Computed values

r²SCAN predicts that Nb4FeNi (P4/mcc) has a single-crystal elastic constant C11 of 283 GPa, a single-crystal elastic constant C12 of 146 GPa, a single-crystal elastic constant C13 of 133 GPa, a single-crystal elastic constant C33 of 313 GPa, a single-crystal elastic constant C44 of 56.4 GPa and a single-crystal elastic constant C66 of 41.5 GPa.

r²SCAN predicts that Mg3ZrRh4 (R-3m) has a mean atoms-in-molecules (AIM) basin volume for Mg of 5.2 Å3, a mean atoms-in-molecules (AIM) basin volume for Zr of 12.6 Å3 and a mean atoms-in-molecules (AIM) basin volume for Rh of 23.9 Å3.

r²SCAN gives cubic Mn4MoRu (F-43m) a real part of the dielectric function at 633 nm of 4.7 and an ε2 at 633 nm of 32.

r²SCAN gives Heusler CrFe2Ga (Fm-3m) an interband ε2 at 0.5 eV of 69, an interband ε2 at 0.75 eV of 55, an interband ε2 at 1 eV of 33, an interband ε2 at 1.25 eV of 32, an interband ε2 at 1.5 eV of 31 and an interband ε2 at 2 eV of 26.

r²SCAN gives hexagonal F2OSeTb2 (P6_3/m) a F 2p PDOS per atom integrated over occupied states of 5.6 and a band center ε_2p − E_VBM of occupied F states of -5.67 eV.

r2SCAN+U predicts that rhombohedral As2Co2EuO8 (R-3) has an As 4s PDOS per atom integrated over occupied states of 0.5, an As 4s-band center vs. EF (occupied states) of -12.36 eV, an As 4p PDOS per atom integrated over occupied states of 1.2, an As 4p-band center vs. EF (occupied states) of -8.57 eV, an O 2p PDOS per atom integrated over occupied states of 4.8 and an O 2p-band center vs. EF (occupied states) of -6.24 eV.

r²SCAN predicts that alpha-ThSi2-type Si2Yb has an Yb 5d partial density of states at the Fermi level per eV per Yb atom of 0.31, an Yb 4f partial density of states at the Fermi level per eV per Yb atom of 0.36 and a Si 3p partial density of states at the Fermi level per eV per Si atom of 0.13.

r2SCAN+rVV10 gives Nb2NiSe4S2 (C2/m) an electric field gradient Vzz at Ni of -8.36 ×10²¹ V/m², an electric field gradient asymmetry η at the nickel nucleus of 0.16, a Ni quadrupolar coupling magnitude of 32.7 MHz, a highest zero-field quadrupole resonance frequency of the Ni nuclei of 16.4 MHz, an electric field gradient Vzz at Nb of -3.86 ×10²¹ V/m² and an electric field gradient asymmetry η at the niobium nucleus of 0.82.

r²SCAN predicts that tetragonal RhWZn (P4/nmm) has a W 5d partial density of states at the Fermi level per eV per W atom of 0.45, a Rh 4d partial density of states at the Fermi level per eV per Rh atom of 0.23 and a Zn 3d partial density of states at the Fermi level per eV per Zn atom of 0.005.

r²SCAN gives orthorhombic Hf3NbRu4 (Pmmm) a density of states at the Fermi energy including spin-orbit interaction of 0.46 per eV per atom and an E_coh (SOC) of 6.81 eV/atom.

r2SCAN+U gives LiMn(HPO4)2 (P21212) an electric field gradient Vzz at P of 2.75 ×10²¹ V/m² and an electric field gradient asymmetry η at the phosphorus nucleus of 0.43.

r²SCAN gives tetragonal CoFeLaP2 (I-4m2) a real part of the dielectric function at 633 nm of 3.8 and an ε2 at 633 nm of 18.